Within r2SCAN+SOC, monoclinic Na$_3$Bi$_2$CrSe$_6$ (C2/m, #12) is found to have a Bi orbital magnetic moment (spin quantization axis along [1 0 0.05]) of -0.002 Bohr magnetons and a m$_{orb}$(Bi) for M ∥ b of -0.002 Bohr magnetons.
Within r2SCAN+SOC, tetragonal FePd$_2$Pt$_9$ (P4/mmm, #123) is found to have a m$_L$(Fe) with spins along the c direction of 0.077 Bohr magnetons, a m$_L$(Pd) with spins along the c direction of -0.007 Bohr magnetons, a μ$_{orb}$ of Fe (spins ∥ [110]) of 0.075 Bohr magnetons and a μ$_{orb}$ of Pd (spins ∥ [110]) of -0.013 Bohr magnetons.
Within r2SCAN+SOC, hexagonal Nb$_2$FeNi$_3$ (P6$_3$/mmc, #194) is found to have a m$_L$(Ni) with spins along the c direction of 0.028 Bohr magnetons and a μ$_{orb}$ of Fe (spins ∥ a) of 0.049 Bohr magnetons.
monoclinic Na$_2$FeInO$_4$ (P2/m, #10) was studied in r2SCAN+SOC, where its m$_{orb}$(Fe) for M ∥ b equals 0.016 Bohr magnetons and its Fe orbital magnetic moment (spin quantization axis along [1 0 −0.13]) equals 0.017 Bohr magnetons.
Within r2SCAN+SOC, hexagonal MnN (P6$_3$/mmc, #194) is found to have a μ$_{orb}$ of Mn (spins ∥ a) of -0.005 Bohr magnetons and a μ$_{orb}$ of Mn (spins ∥ [120]) of -0.004 Bohr magnetons.
Within r2SCAN+SOC, Mg2In3CrS8 (R-3m) is found to have a μ$_{orb}$ of Cr (spins ∥ a) of -0.018 Bohr magnetons.
Within r2SCAN+SOC, trigonal RhPd$_7$Pt$_4$ (P-3m1, #164) is found to have a m$_L$(Rh) with spins along the c direction of 0.083 Bohr magnetons and a μ$_{orb}$ of Rh (spins ∥ a) of 0.092 Bohr magnetons.
Fe4CuZn4 (I4/mmm) was studied in r2SCAN+SOC, where its m$_L$(Fe) with spins along the c direction equals 0.046 Bohr magnetons and its μ$_{orb}$ of Fe (spins ∥ a) equals 0.055 Bohr magnetons.
Within r2SCAN+SOC, orthorhombic YFe$_2$B$_6$ (Immm, #71) is found to have a Fe orbital magnetic moment (spin quantization axis along [0 1 −0.39]) of 0.022 Bohr magnetons and a μ$_{orb}$ of Fe (spins ∥ a) of 0.022 Bohr magnetons.
rhombohedral Tl$_2$MgMnO$_6$ (R3, #146) was studied in r2SCAN+SOC, where its Mn orbital magnetic moment (spin quantization axis along [−0.57 −0.25 1]) equals -0.019 Bohr magnetons and its Mn orbital magnetic moment (spin quantization axis along [0.11 1 0]) equals -0.014 Bohr magnetons.
Within r2SCAN+SOC, NbFeRuPt (Pmmm) is found to have a μ$_{orb}$ of Fe (spins ∥ a) of 0.055 Bohr magnetons, a μ$_{orb}$ of Ru (spins ∥ a) of 0.022 Bohr magnetons, a m$_{orb}$(Nb) for M ∥ b of -0.017 Bohr magnetons and a m$_{orb}$(Fe) for M ∥ b of 0.052 Bohr magnetons.
Within r2SCAN+SOC, orthorhombic Rb$_2$FeSe$_3$ (Cmcm, #63) is found to have a μ$_{orb}$ of Fe (spins ∥ a) of 0.076 Bohr magnetons and a m$_L$(Fe) with spins along the c direction of 0.075 Bohr magnetons.